Calculated properties

Crystal  Space group  System  Method  Remark  Result
MgCaO$_2$  R$\bar{3}$m, No. 166  under biaxial strain of -1.6% in the (0001) plane  EV93  -  calculated energy band gap 4.74 eV
AsBi$_2$P$_3$  Cm, No. 8  -  HSE06+D3(BJ)  doubtful: the cell and its end members may not have kept one structure  E$_{mix}$ (ref. AsP$_5$ and AsBi$_5$, both Cm) 94.63 meV atom⁻¹
Cu$_2$HgSiSSe$_3$  Cm, No. 8  -  PET-OMat-S (machine-learned potential)  -  compression modulus 61 GPa
Y$_4$MnFeZn$_2$C$_2$  I4/mmm, No. 139  -  DFT-HSE06  -  calculated energy band gap 0.00 eV